Computed values

With DFT (r2SCAN), we obtain for an O atom (bonded to 2 In and 1 Ga at 1.83 to 2.23 Å) in a-InGaZnO4 obtained at a quenching rate of 3 K ps⁻¹ (defect-free, quenched sample 5) (remark: such values missed their lab check; a learned potential made the glass) a ¹⁷O C_Q of 5.30 MHz and a quadrupole asymmetry parameter η of 0.47.